DFT results

gas-phase insertion reaction of SiHCl with Al(CH$_3$)$_2$Cl giving Al(SiHClCH$_3$)(CH$_3$)Cl by PW6B95-D3(BJ)//ωB97X-D3(BJ) -> ΔH$_{rxn}$ at 298 K -188.7 kJ mol⁻¹
Ge(111), with one F on each top Ge atom, etch step H(g) → H (on the site's neighbour Ge), with the surface's Ge-Ge parted (the first reaction of H• near the Ge-Ge back bond of (*Ge)3GeF), 1.25 nm² cell by RPBE//r²SCAN+rVV10 (remark: not checked against measurements; a state is metallic, and so sensitive to the k-mesh; a structure isn't fully relaxed) -> relative energy of the product (separated reactants = 0) -1.12 eV
zircon (O$_4$SiZr), phosphorus-hydrogen pair (P$_{\mathrm{Si}}$–H$_{\mathrm{i}}$), charge -1, spin 1/2, about C1 symmetry, nucleus: H with 1 P at 1.38 Å, part of the defect, 5.06 Å from the atom with the most spin by DD-PBE0 on HSE06 geometries (remark: this charge is never the stable one) -> isotropic hyperfine constant a of the ¹H nucleus 0.58 MHz, ¹H anisotropic hyperfine constant b (A∥ = a + 2b) 0.70 MHz, integrated spin magnetization in the atom's Voronoi volume 0.001 electrons
model 2 of an amorphous SiO$_2$ film on amorphous InGaZnO$_4$, O atom (bonded to 2 Si at 1.61 to 1.62 Å with an angle of 138°; 3.1 Å from the defect's centre; 2.3 Å into the amorphous SiO2 from the interface) at an O vacancy with added F (charge +1; 0.5 Å into the amorphous SiO2 from the interface) in a stack by HSE06 ΔSCF (remark: atoms' shifts narrowly missed their lab check; one small model of the interface; includes a wider rearrangement of the stack) -> O 1s chemical shift relative to the same atom in the absence of the defect -0.44 eV
TeZn, substitutional phosphorus on the tellurium site, charge -1, Td symmetry, local vibrational mode: the 2nd highest of 2, mostly of atoms other than the defect's P by HSE06 at r²SCAN's lattice (remark: may lie within the host's longitudinal optical band) -> vibrational wavenumber in the harmonic approximation using a cell with 64 sites and a single k point 213 cm-1
monoclinic ZrO2 (P21/c), Be on Zr's site, charge -1, spin 1/2, about C1 symmetry, nucleus: O with 3 Zr at 2.12 to 2.27 Å and 1 O at 2.19 Å, with the most spin by DFT-HSE06 (remark: this charge is never the stable one) -> isotropic hyperfine parameter a for ¹⁷O -38.3 MHz, ¹⁷O dipolar hyperfine coupling T (A∥ = a$_{iso}$ + 2T) -103 MHz, ¹⁷O quadrupole coupling constant -10.7 MHz, asymmetry parameter of the electric-field-gradient (EFG) tensor 0.10, integrated spin magnetization in the atom's Voronoi volume 0.656 electrons, s-orbital spin population in the atom's PAW sphere 0.009 electrons
clean Rh(111) surface, band of the umbrella of CH3 bonded to In (2 modes per cell) at the reacting site after the step InMe3 → InMe2* + Me*, in-plane cell area of 1.0 nm² by rev-vdW-DF2 (remark: such values missed their lab check in r2SCAN+rVV10; the product may have lower forms) -> mean harmonic wavenumber weighted by IR intensity 1088 cm-1
amorphous indium gallium oxide with an atomic In:Ga ratio of 1:1, Ga atom (bonded to 4 O; 3.05 Å from the defect) at an O vacancy holding two H (charge +2; as one H on metal and a hydroxyl; the missing O was bonded to 3 Ga; nearest metals Ga at 1.9 Å, Ga at 2.0 Å, Ga at 2.4 Å, In at 3.3 Å and Ga at 3.3 Å) by DFT-r2SCAN (remark: such values missed their lab check; a learned potential made the glass) -> gallium-71 quadrupolar coupling C_Q 12.1 MHz, EFG tensor asymmetry 0.24
cubic AlRu (Pm$\bar{3}$m, no. 221), chromium diffusing by the vacancy mechanism, substitutional on the Ru site, paired with V_Ru by optB86b-vdW on r²SCAN geometries (remark: not checked against measurements) -> E$_b$(solute–vacancy), with E$_b$ > 0 for attraction 0.05 eV
BN (F-43m), Cr on B's site, charge +1, spin 1, about Td symmetry, nucleus: B with 4 N at 1.54 to 1.57 Å, 2.62 Å from the atom with the most spin, mean of 12 alike by r²SCAN on HSE06 geometries (remark: in a test radical the isotropic part was over 25% off the all-electron value) -> a$_{iso}$(¹¹B) 8.25 MHz, dipolar hyperfine coupling T of ¹¹B (A∥ = a$_{iso}$ + 2T) 1.59 MHz
bare Mo(110), ordered monolayer of the carboxylic acid C7H5F9O2 (R-COOH → RCOO* + ½ H2, R = 1H,1H,2H,2H-perfluorohexyl), 3.58 molecules per nm², 1 per cell by BEEF-vdW on rev-vdW-DF2 geometries (remark: not checked against measurements) -> WF of the uncoated surface 4.79 eV
intermediate of the gas-phase ligand exchange AlF3 + Al(N(CH3)2)3 → Al(N(CH3)2)F2 + Al(N(CH3)2)2F, S = 0, new bonds formed and old bonds not yet broken by PBE0-D3(BJ)//ωB97X-D3(BJ) (remark: not checked against measurements) -> 298 K enthalpy referenced to the isolated reactants -238.2 kJ mol⁻¹
chlorine interstitial (Cl_i) in a-In-Ga-Zn-O with In:Ga:Zn = 1:1:2, mean value over the sites by DFT-HSE06 (remark: a learned potential made the glass; not checked against measurements; a lower hop is often missed; one hop doesn't show how mobile it is) -> lowest single-hop migration barrier of Cl, charge -1 1.52 eV
perovskite CaTiO3 with 4 Ba for Ca and 4 Hf for Ti in 8 formula units, one quasi-random cell, stress-free, space group P1, pseudocubic axes a ≤ b ≤ c by PBEsol on r²SCAN+rVV10 geometries (remark: not checked against measurements) -> mean Born dynamical charge of calcium in the a direction 2.57 e, site-averaged b-axis Born effective charge of calcium 2.59 e, avg. Ca Born effective charge (BEC, cc component) 2.49 e, mean Born dynamical charge of barium in the a direction 2.70 e, site-averaged b-axis Born effective charge of barium 2.72 e, avg. Ba Born effective charge (BEC, cc component) 2.84 e
near-interface C vacancy, SiO$_2$ on the polar faces of 4H SiC, model no. 3, 3.2 Å inside 4H-SiC from interface 2, where its C face (000$\bar{1}$) meets SiO$_2$, site bonded to 4 Si by HISS (remark: one site in one model; a metastable level in HSE06; includes a wider rearrangement of the stack; the carrier is trapped on other atoms nearby; involves a charge that breaks a bond of the interface's own; the same calculation in HSE06 missed its lab check) -> (0/-1) charge transition level above the VBM of 4H-SiC 3.43 eV
amorphous gallium zinc oxide with an atomic Ga:Zn ratio of 5:1, O atom (bonded to 3 Ga; 3.99 Å from the defect) (the higher in coupling of 2 such) at interstitial H (charge +1; as a hydroxyl; nearest metals Ga at 2.3 Å, Ga at 2.4 Å, Ga at 2.5 Å, Ga at 2.6 Å and Ga at 3.4 Å) by DFT-r2SCAN (remark: such values missed their lab check; a learned potential made the glass; includes a lasting rearrangement of the glass) -> nuclear quadrupole coupling constant C_Q of ¹⁷O 5.65 MHz, EFG tensor asymmetry 0.22
α-cristobalite SiO2(101) with 4.9 single silanols per nm², reaction O-WF5* + tBuOH → O-WF4(OtBu)* + HF (co-reactant's ligand exchange; following O-H* + WF6 → O-WF5* + HF; the grafted W is bonded to one O of the surface), 1.63 nm² cell by rev-vdW-DF2//r²SCAN+rVV10 (remark: not checked against measurements) -> reactant adsorption energy (negative if bound) -0.94 eV, final-state energy with the by-product desorbed, referenced to the isolated reactants -0.51 eV, reaction energy from isolated reactants to adsorbed products (before desorption) -0.59 eV, energy change on desorption of the product molecule (adsorbed → gas) 0.08 eV
HfO$_4$Zr (Pc, no. 7), substitutional platinum on the hafnium site, polar orthorhombic phase, Hf and Zr in alternate (001) planes, charge -3, spin 1/2, about C1 symmetry, nucleus: O with 1 Hf at 1.99 Å, 1 Zr at 2.07 Å and 1 Pt at 2.26 Å, 2.26 Å from the atom with the most spin by DFT-HSE06 (remark: this charge is never the stable one) -> PAW-sphere p spin population of the atom 0.108 electrons
aqueous cleavage of the Si-N bond of Si(SiH3)3-NHSiH3 (a cluster model of silicon-rich nitride) by water (helped by H3PO4), adduct-free direct pathway, 1 M etchant, 3 added explicit waters by ωB97M-V/C-PCM//B3LYP-D4 (remark: this method missed its lab check; ωB97M-V's Si-N barriers are far below those from measured etch rates) -> Gibbs energy of activation at 25 °C taken as the largest increase from the reactants or any preceding minimum 42.1 kJ mol⁻¹, log10 of the per-bond transition state theory rate in s⁻¹ at 25 °C in 1 M etchant 5.4
amorphous In-Zn oxide (In:Zn = 2:1), In atom (bonded to 5 O; to 6 O without the defect; 2.48 Å from the defect) at an O vacancy holding one H (charge -1; as H on metal; the missing O was bonded to 3 In; nearest metals In at 1.7 Å, In at 2.3 Å, In at 2.5 Å, In at 3.0 Å and In at 3.0 Å) by HSE06 on r²SCAN geometries (remark: such values missed their lab check, which had only other elements; a learned potential made the glass; the structure isn't a minimum in HSE06; it may ionize in a larger cell; metals trap two of the electrons, and in HSE06 such forms are almost never as stable as charge +1) -> ¹¹⁵In C_Q -320 MHz
the first intermediate in the aqueous cleavage of the Si-N bond of Si(NH2)F2-NHSiH3 (a cluster model of silicon nitride) by HF2⁻ with NH4⁺, 3 further explicit waters, etchant at 1 mol/L, its parts already together, associative path; at this point: adduct by ωB97M-V/SMD//B3LYP-D4 -> WBI of the Si–N bond to the leaving group 0.78, q$_{IAO}$(central Si) 1.91 e, partial charge on the leaving nitrogen from intrinsic atomic orbital analysis -1.19 e
CoH(PF3)4 adsorbed on Co/Si-terminated CoSi(100) precovered with 10.2 H per nm², 1.56 nm² cell by rev-vdW-DF2 -> largest Co-P bond length inside the adsorbate 2.08 Å, largest F-P bond length inside the adsorbate 1.58 Å, intramolecular Co–H bond length of the adsorbed species 1.50 Å
aminated monoclinic HfO2(001), with 3.8 bridging NH2 and 3.8 bridging OH per nm², band of the scissor of NH2 bonded to two Hf (one mode per cell) at the reacting site before the step N-H* + SiMe3(NMe2) → N-SiMe3* + HNMe2, 1.1 nm² cell by DFT-PBEsol (remark: not checked against measurements; rough, from few k-points) -> total in-plane IR intensity per cell (both components added) 3.6 km/mol
hexagonal MoP (P$\bar{6}$m2, no. 187), substitutional cadmium on the molybdenum site, rich limits from the elemental reference phases or the onset of spontaneous vacancy formation, neglecting secondary compound phases by PBEsol on r²SCAN geometries (remark: not checked against measurements) -> dissolution energy of Cd from bulk Cd (Mo-rich) 3.82 eV, dissolution energy of Cd from bulk Cd (P-rich) 2.30 eV
cubic SrTiO3 (Pm-3m) with Y on 12.5% of the Sr sites (2.1×10²¹ cm⁻³), periodic array of neutral dopants, at the undoped r2SCAN lattice, no spin-orbit coupling by DFT-r2SCAN (remark: not checked against measurements; forms that distort the whole host were lower) -> Fermi energy E$_F$ above the conduction-band minimum (CBM) 0.230 eV
AlN, gallium-zirconium pair (Ga$_{\mathrm{Al}}$–Zr$_{\mathrm{Al}}$), charge 0, spin 1/2, about Cs symmetry, nucleus: Al with 4 N at 1.85 to 1.90 Å, 3.21 Å from the atom with the most spin, mean of 2 alike by DFT-HSE06 (remark: the isotropic part lacks core polarization) -> ²⁷Al Fermi contact coupling A$_{iso}$ 19.0 MHz, ²⁷Al anisotropic hyperfine constant b (A∥ = a + 2b) 1.37 MHz
antipolar orthorhombic (Pbca) HfO2 with Er on 6.25% of the cation sites and compensating vacancies on 1.56% of the O sites, clamped to the polar phase's (001) plane at -2% biaxial strain, in its own lowest orientation, one quasi-random Hf30Er2O63 cell by HSE06 on r²SCAN+rVV10 geometries (remark: not checked against measurements; 4f levels left out) -> E$_{HOMO}$ − E$_{HOMO}$(polar Pca2_1 film), anion-aligned -0.17 eV, conduction band minimum relative to that of the polar Pca21 film (aligned at the anions) 0.37 eV
H_O (one H on an O site) in amorphous In-Al-Zn oxide with In:Al:Zn = 3:1:2, two H–In bonds (1.86 Å, 2.16 Å), first O neighbour of H at 2.42 Å, defect in the -1 charge state by DFT-r2SCAN (remark: a learned potential made the glass; this method's wavenumbers just missed their lab check) -> frequency of the highest harmonic H mode 1368 cm-1, Bader charge of H -0.54 e
Hf-doped Σ11 (113)[1$\bar{1}$0] symmetric tilt grain boundary in fcc Ir, one impurity atom per 0.86 nm² by DFT-r2SCAN (remark: this method missed its lab check) -> solute binding energy at the most stable site relative to a substitutional site in bulk Ir, negative if bound -0.31 eV
the reaction AlH(CH3)2* → AlH(CH3)* + CH3* on Al-terminated Al3Ti(110) precovered with 6.4 I per nm², 1.4 nm² cell by harmonic transition-state theory on r²SCAN+rVV10//rev-vdW-DF2 (remark: the same calculation in rev-vdW-DF2 missed its lab check on clean surfaces' barriers; the surface itself rearranges; the layer rearranges into a lower form than its reference; an adsorbed state may be short-lived; the layer has a lower arrangement that the search missed; counts from the reactant's rearranged layer) -> log10 k$_f$(200 °C) in s⁻¹ 6.2, log10 k$_f$(300 °C) in s⁻¹ 7.2, log10 k$_f$(400 °C) in s⁻¹ 7.9
amorphous Ga-Zn oxide (Ga:Zn = 1:1), Ga atom (bonded to 4 O at 1.83 to 1.90 Å), defect-free, quenched sample 8 by LAK on r²SCAN geometries (remark: such values missed their lab check; a learned potential made the glass; the sign means little, as η is near 1) -> gallium-71 quadrupolar coupling C_Q 13.6 MHz
LaCl$_3$ (10$\bar{1}$0), ligand transfer Cl* + Zn(C2H5)2 → C2H5* + ZnCl(C2H5), which hands C2H5 to a top La atom (originally bonded to 8 Cl), surface area of 1.96 nm² per cell by r²SCAN+rVV10 (remark: not checked against measurements) -> adsorption energy before reaction (negative if bound) -0.90 eV, energy change of reaction, separated reactants to products after desorption 1.00 eV, reaction energy from the separated reactants to the adsorbed products, before desorption 0.00 eV, energy of the desorbed gaseous product relative to its adsorbed state 1.00 eV